Calculated properties

We ran PBEsol on the band of the O-H stretch of OH bonded to two Hf (one mode per cell) at the reacting site after the step O-H* + MoO2Cl2 → O-MoO2Cl* + HCl on amorphous HfO2 surface with 6.7 OH groups per nm² (lateral cell size 1.2 nm²) (remark: not checked against measurements; one small patch, and a learned potential made the glass; the product may have lower forms) and found that its infrared intensity (per cell, field normal to the surface) is 24 km/mol.